According to r2SCAN, Hf4Co7Ge6 in Im-3m has a magnitude of CQ(Ge) of 24.2 MHz and a frequency of the uppermost Ge NQR line of 4.03 MHz.

At the r2SCAN level, GaCuF6 in #148 shows a magnitude of CQ(Ga) of 1.81 MHz, a frequency of the uppermost Ga NQR line of 0.903 MHz, an EFG Vzz (F) of 16.7 ×10²¹ V/m² and an EFG asymmetry parameter η at the F site of 0.35.